* Ir-on-Ir(211) thermal ALD with the Ir(C2H4)2(acac) half-cycle followed by the H2O half-cycle, doses: 10 Pa for 2 s then 100 Pa for 10 s, with 5 s purges, acac: acetylacetonate: a mean-field microkinetic model on optB88-vdW//rev-vdW-DF2 (worse than guessing on published processes) (remark: this model missed its lab check; every site acts as a step edge in the model; the model has no sink for the precursor's carbon, so any that stays limits growth; no sign that the precursor is stable) upper bound of the ALD temperature window, 50–400 °C scan 400 °C